With r²SCAN, we obtain for ScInO3 (R32) an average electron effective mass of 0.37 m_0.
With GGA-PBEsol, we obtain for orthorhombic perovskite barium titanate ((001) plane strained biaxially by +2.4%, remaining dimensions unchanged) an average electron effective mass of 0.88 m_0. In experiments on unstrained BaTiO3 (phase not stated), the electron mass is 10 m_e (smallest effective mass, slightly oxygen-deficient).
With optB88-vdW, we obtain for rutile ZnF2 (P42/mnm) (+0.8% uniaxial strain along [100]) an average electron effective mass of 0.43 m_0.
With r²SCAN, we obtain for Zn6K2O7 (P42/mnm, No. 136) ((100)-plane biaxial strain: +0.75%) an average electron effective mass of 0.26 m_0.